With HSE, we obtain for the (11-20) face of rhombohedral BaSrPBr (space group R3m) (6.8 Å slab) a surface energy of 0.66 J/m2.
Calculations on a neutral vacancy on the carbon sublattice (site 3 of 3) in triclinic Sn3Si4C3 (space group P1) (periodic cell with 30 atoms) with SG4 yield a density of states within about 0.4 eV of the Fermi level of 0.266 states/eV per atom.
Calculations on the (0 1 0) face of monoclinic La3Ni4Ga2 (space group C2/m) (8.4 Å slab) with r²SCAN yield a density of states within about 0.2 eV of the Fermi level of 0.812 states/eV per atom.
Calculations on orthorhombic CdHfTiO5 (space group Cmc2_1) with r²SCAN yield a density of 6.492 g/cm³, a mean distance to the nearest neighbour of 1.976 Å, a lattice constant a of 3.845 Å, a lattice constant b of 10.38 Å, a lattice constant c of 10.73 Å and a mean distance from Cd to its 6 nearest neighbours of 2.307 Å.
With HSE12s, we obtain for cubic CrMn2Si (space group Fm-3m) a density of states within about 0.4 eV of the Fermi level of 0.143 states/eV per atom.
With r²SCAN, we obtain for antimony at the molybdenum position (8-fold site) in a sheet of MoSTe (substitution level 1/12) a substitution energy of 4.63 eV.
With HSE, we obtain for CrGaSe3 (space group Cc) a computed widest gap near the Fermi level of 1.139 eV, a computed gap between filled and empty levels of 1.139 eV and a largest spin moment on one atom of 3.151 μB.
Calculations on a neutral vacancy on the rhodium sublattice (6-fold site) in monoclinic Ba3Rh7B2 (space group C2/m) (36-atom host supercell, chemical potentials taken from the elemental phases) with MACE-MPA-0 (machine-learned potential) yield a defect formation energy of 1.17 eV.
Calculations on a neutral vacancy on the lanthanum sublattice (site 1 of 5) in tetragonal La12Y3In (space group P4/mmm) (32-atom host supercell, chemical potentials taken from the elemental phases) with r2SCAN+D3(BJ) (remark: doubtful: the cells may differ in a second way, such as a distortion that only some of them made, so their differences needn't come from the stated change) yield a defect formation energy of 1.16 eV.
With SCAN, we obtain for the (1 0 1) face of tetragonal zinc silicate (Zn2SiO4) (space group I-42m) (8.1 Å slab) an electron affinity of 4.00 eV.
Calculations on platinum at the tantalum position (13-fold site) in tetragonal Ta2Se (space group P4/nmm) (substitution level 1/16) with r2SCAN+D3(BJ) yield a lattice constant a of 3.363 Å, a lattice constant c of 10.04 Å, a mean distance from the doped site to its 13 nearest neighbours of 2.987 Å and a change in volume per atom of 1.239 %.
Calculations on Al2PN (space group P4/mmm) with HSE yield a density of states within about 0.4 eV of the Fermi level of 0.125 states/eV per atom.
With HSE12, we obtain for hexagonal zirconium monotelluride (ZrTe) (space group P-6m2) a density of states within about 0.4 eV of the Fermi level of 0.120 states/eV per atom.
With PBEsol+DMFT, we obtain for arsenic at the germanium position in orthorhombic copper germanate (substitution level 1/8) (remark: not the ground state) a largest lasting moment of a d shell in the paramagnet of 0.849 μB and a largest instantaneous moment of a d shell of 0.941 μB.
With r²SCAN, we obtain for a freestanding sheet of monoclinic Nb3WSe8 (space group Cm) (thickness of 2 layers) a density of states within about 0.2 eV of the Fermi level of 0.501 states/eV per atom.
With GGA-PBEsol, we obtain for MgTl2SiTe4 (space group I-42m) a lattice constant a of 8.343 Å and a lattice constant c of 6.922 Å.
Calculations on a freestanding sheet of monoclinic Sb3AsSe6 (space group P2_1/m) (thickness of 2 layers) with rVV10 yield an electron affinity of 4.63 eV.
With HSE, we obtain for the (0 1 0) face of monoclinic ordered Cd0.25Zn0.75S (space group Cm) (3.9 Å slab) an electron affinity of 3.01 eV.
Calculations on monoclinic In2Ga2S5Se (space group C2) with HSE yield a computed band gap of 0.98 eV.
With r²SCAN, we obtain for KRhF6 (space group R-3) a computed band gap of 0.19 eV.
Calculations on a neutral vacancy on the magnesium sublattice in tetragonal MgPd5Te (space group P4/mmm) (periodic cell with 28 atoms) with r²SCAN yield a density of states within about 0.4 eV of the Fermi level of 0.367 states/eV per atom.
With GGA-PBEsol, we obtain for the (010) surface of Fe2Hf3Si4 (space group C2/m) (5.8 Å film) a density of states within about 0.2 eV of the Fermi level of 0.837 states/eV per atom, a spin polarisation near the Fermi level of 2.58 % and a largest spin moment on one atom of 1.378 μB.
Calculations on the (0 0 1) face of tetragonal Nb2W (space group I4/mmm) (14.6 Å slab) with r2SCAN+SOC yield a surface energy of 2.61 J/m2.
With GGA-PBEsol, we obtain for TlMnVCl6 (space group P312) a volume of 26.6 Å³/atom.
Calculations on chlorine at the sulfur position (site 3 of 7) in triclinic P2S7 (space group P-1) (substitution level 1/28) with rVV10 yield a computed widest gap near the Fermi level of 0.629 eV and a computed gap between filled and empty levels of 0.629 eV.
Calculations on a neutral vacancy on the oxygen sublattice (site 3 of 5) in trigonal Zr2O (space group P312) (periodic cell with 36 atoms) with HSE yield a density of states within about 0.4 eV of the Fermi level of 0.320 states/eV per atom.
Calculations on the neutral tantalum self-interstitial in trigonal ordered Ta1.75Nb0.25N (space group P3m1) (periodic cell with 48 atoms) with HSE yield a density of states within about 0.4 eV of the Fermi level of 0.362 states/eV per atom.
With rev-vdW-DF2, we obtain for orthorhombic Cu2VSe2S2 (space group Cmm2) a volume of 21.6 Å³/atom.
Calculations on erbium at the scandium position in tetragonal Sc2AgSi2 (space group P4/mbm) (substitution level 1/12) with HSE yield a density of states within about 0.4 eV of the Fermi level of 0.369 states/eV per atom, a spin polarisation near the Fermi level of -0.35 %, a net spin moment of the cell of 3.053 μB and a largest spin moment on one atom of 3.032 μB.
With r²SCAN, we obtain for a (101) film of Ti4PtZn (about 9 Å thick, with Mn for the outermost Ti) (remark: doubtful) a work function of 3.66 eV.
Calculations on a neutral oxygen interstitial defect in rhombohedral Mg5Ta3N8 (space group R-3m) (32-atom host supercell, chemical potentials taken from the elemental phases) with HSE (remark: doubtful: it includes the strain energy of another functional's geometry) yield a defect formation energy of 1.20 eV.
Calculations on the (1 0 0) face of tetragonal BaFe2Se4 (space group I4/m) (11.5 Å slab) with GGA-PBEsol yield a density of states within about 0.2 eV of the Fermi level of 0.689 states/eV per atom, a spin polarisation near the Fermi level of -47.90 % and a largest spin moment on one atom of 0.815 μB.